Calculated properties

## cubic HfO2
PBE results
total energy with respect to the Pca21 structure: 57.09 meV per atom